DFT results

* antipolar orthorhombic ZrO2 (Pbca) with 6.25% of the cations replaced by Gd and 3.12% of the anions by F, stress-free, one quasi-random Zr30Gd2O62F2 cell: PBEsol (remark: not checked against measurements) energy relative to the polar Pca21 phase -8.1 meV per formula unit
* amorphous multicomponent oxide with In, Ga and Zn cations in a mole ratio of 1:2:1, O atom (neighbours Ga at 1.82 Å (which has 4 O), Zn at 1.89 Å (4 O), In at 2.04 Å (3 O); 3.11 Å from the defect) at an O vacancy (charge +1; the missing O was bonded to 1 In, 1 Ga and 1 Zn; nearest metals In at 1.9 Å, Zn at 2.0 Å, Ga at 2.6 Å, Ga at 3.7 Å and Ga at 3.9 Å): HSE06 on r2SCAN geometries (remark: not checked against measurements; a learned potential made the glass; this form is never the stable one in HSE06) isotropic ¹⁷O hyperfine coupling -42.4 MHz, principal ¹⁷O hyperfine value (smallest in size) -31.1 MHz, principal ¹⁷O hyperfine value (middle in size) -31.6 MHz, principal ¹⁷O hyperfine value (largest in size) -64.5 MHz